Mn31LiSi8B12(001) slab (Pm) / DFT-r2SCAN (remark: on the LiMn3 side of (001), with the saddle 0.72 eV below the gas) / r²SCAN barrier height Eb for dissociative chemisorption of gaseous N2 0.00 eV
Mn7CrSi2B3(102) slab (Pmmn) / DFT-r2SCAN (remark: on (102), next to Mn) / r²SCAN barrier height Eb for dissociative chemisorption of gaseous N2 0.31 eV
ZnCaBa(010) slab (Cmcm) / DFT-r2SCAN (remark: on (010), with the saddle 0.65 eV below the gas) / r²SCAN barrier height Eb for dissociative chemisorption of gaseous N2 0.00 eV
InSr5(010) slab (Cmcm) / DFT-r2SCAN (remark: on (010), with the saddle 1.28 eV below the gas) / r²SCAN barrier height Eb for dissociative chemisorption of gaseous N2 0.00 eV